Computed values

At the PBEsol level, HfV₂In (P4/mmm) (remark: not the ground state; doubtful) shows a calculated band gap of 0.00 eV.
At the HSE06 level, ZrW₂AlC₂ (P6₃/mmc) shows a calculated band gap of 0.00 eV.
At the r2SCAN level, Mg₂Cd₃InCu₂ (C222) (at the lattice parameters of Mg₂Cd₃AgCu₂) shows a mean distance to the nearest neighbour of 2.880 Å and a mean distance from the In site to its 12 nearest neighbours of 2.911 Å.
At the PBE0@PBE level, Lu₃AlO₆ (R3) (pressure: 9 GPa) shows a calculated smallest direct gap of 7.331 eV.
According to PBEsol, YTiPt₂ (P4/mmm) (at the lattice parameters of YHfPt₂) has an elastic constant C13 of 89.47 GPa, an elastic constant C33 of 171.6 GPa, an elastic constant C44 of 23.82 GPa, a Poisson's ratio (Hill average) of 0.374, a longitudinal speed of sound in a polycrystal of 3.545 km/s and a transverse speed of sound in a polycrystal of 1.590 km/s.
According to GW (G0W0@PBE), Hf₃ZrO₈ (P4̄m2) ((110)-plane biaxial strain: -2%) has a calculated band gap of 5.88 eV.
According to PBEsol, CsMg₂Zn₂As₃ (Pmmm) has a mean electron effective mass of 0.13 electron masses.
According to WC, wurtzite-derived orthorhombic ZnSnN₂ (Pna2₁) has a volume of 13.6 Å³ per atom.
At the r2SCAN level, Sr₂AgTl (P2₁/m) shows a calculated band gap of 0.00 eV.
According to LDA, TaIr₃Ga₂ (P4/mmm) (pressure: 5 GPa) has a density of states within about 0.2 eV of the Fermi level of 0.269 states/eV per atom.
According to TM, AgFeSnSe₄ (Imma) ((001)-plane biaxial strain: +2%) has a calculated band gap of 0.00 eV.
According to r2SCAN, MnO (P6₃mc) (at the lattice parameters of CdO) has a net magnetic moment of 2.50 μB per atom.